Compound, Case, Theory, Remark, Result
gaseous MoCl3(NMe2), name: trichloro(dimethylamido)molybdenum, CCSD(T)//ωB97X-D3(BJ), not checked against measurements, vertical ionization potential 7.72 eV; adiabatic ionisation energy 7.45 eV; EA_v 1.30 eV; EA_ad 2.19 eV; vertical detachment energy of the anion 2.99 eV
gaseous SbH2(NiPr2), name: (diisopropylamido)dihydridoantimony, CCSD(T)//ωB97X-D3(BJ), not checked against measurements, vertical ionization potential 7.79 eV
gaseous P(SiMe3)Cl2, name: dichloro(trimethylsilyl)phosphine, r2SCAN-D4//ωB97X-D3(BJ), not checked against measurements, vertical ionization potential 8.42 eV; adiabatic ionisation energy 7.88 eV; EA_ad 1.42 eV; vertical detachment energy of the anion 3.17 eV
gaseous SnH2(NMe2)2, name: bis(dimethylamido)dihydridotin, CCSD(T)//ωB97X-D3(BJ), not checked against measurements, vertical ionization potential 7.96 eV; adiabatic ionisation energy 7.30 eV
gaseous Ti(NEt2)4, name: tetrakis(diethylamido)titanium, B2GP-PLYP-D3(BJ)//ωB97X-D3(BJ), not checked against measurements, vertical ionization potential 7.07 eV; adiabatic ionisation energy 6.55 eV; EA_ad 0.24 eV; vertical detachment energy of the anion 0.66 eV
gaseous Co(NH2)(cod), "name: amido(1,5-cyclooctadiene)cobalt", ωB97M-V//ωB97X-D3(BJ), not checked against measurements, vertical ionization potential 6.65 eV; adiabatic ionisation energy 5.92 eV
gaseous BH(tBu)2, name: bis(tert-butyl)borane, PBE0-D3(BJ)//ωB97X-D3(BJ), -, vertical ionization potential 9.21 eV; adiabatic ionisation energy 8.53 eV
gaseous CrCpF, name: (cyclopentadienyl)fluorochromium, ωB97M-V//ωB97X-D3(BJ), not checked against measurements, vertical ionization potential 7.36 eV; adiabatic ionisation energy 7.11 eV; EA_v 0.41 eV; EA_ad 0.81 eV; vertical detachment energy of the anion 1.38 eV
gaseous CuCl(C2Me2), name: (2-butyne)chlorocopper, CCSD(T)//ωB97X-D3(BJ), not checked against measurements, vertical ionization potential 9.25 eV; adiabatic ionisation energy 9.18 eV; EA_ad 0.50 eV; vertical detachment energy of the anion 2.21 eV
gaseous SiMe2F(NHSiMe3), name: fluorodimethyl(trimethylsilylamino)silane, CCSD(T)//ωB97X-D3(BJ), not checked against measurements, vertical ionization potential 9.48 eV; adiabatic ionisation energy 8.70 eV
gaseous SbMe2(NiPr2), name: (diisopropylamido)dimethylantimony, B2GP-PLYP-D3(BJ)//ωB97X-D3(BJ), not checked against measurements, vertical ionization potential 7.34 eV
gaseous Co(tBu-dad)2, "name: bis(1,4-di-tert-butyl-1,4-diazabutadiene)cobalt", PBE0-D3(BJ)//ωB97X-D3(BJ), not checked against measurements, vertical ionization potential 5.67 eV; adiabatic ionisation energy 5.49 eV; EA_v 0.34 eV; EA_ad 0.63 eV; vertical detachment energy of the anion 0.79 eV
gaseous RhCp(vtms), name: (cyclopentadienyl)(vinyltrimethylsilane)rhodium, r2SCAN-D4//ωB97X-D3(BJ), not checked against measurements, vertical ionization potential 6.42 eV; adiabatic ionisation energy 6.22 eV; adiabatic electron affinity (rearranged anion) 1.03 eV; VDE of the anion after isomerisation 1.72 eV
gaseous SbMe2(OSiMe3), name: dimethyl(trimethylsiloxo)antimony, CCSD(T)//ωB97X-D3(BJ), not checked against measurements, vertical ionization potential 8.55 eV; adiabatic ionisation energy 8.05 eV
gaseous YCl2(OtBu), name: (tert-butoxo)dichloroyttrium, ωB97M-V//ωB97X-D3(BJ), not checked against measurements, vertical ionization potential 10.13 eV; adiabatic ionisation energy 9.30 eV; EA_v 0.84 eV; EA_ad 1.00 eV; vertical detachment energy of the anion 1.21 eV
gaseous MoCl5(thf), name: pentachloro(tetrahydrofuran)molybdenum, B2GP-PLYP-D3(BJ)//ωB97X-D3(BJ), not checked against measurements, vertical ionization potential 8.11 eV; adiabatic ionisation energy 8.09 eV; EA_v 3.29 eV; EA_ad 3.61 eV; vertical detachment energy of the anion 3.72 eV